Computed values

We ran DFT (LDA) on K₂BiAsSnS₆ (space group P3, No. 143) (biaxial ε∥ = +2%, (0001) plane) and found that its direction-averaged hole mass mh (harmonic mean) is 0.835 m_0, its total energy per atom referenced to zero strain is 4.952 meV atom⁻¹ and its direction-averaged in-plane stress σip (positive for tension) is 1.614 GPa.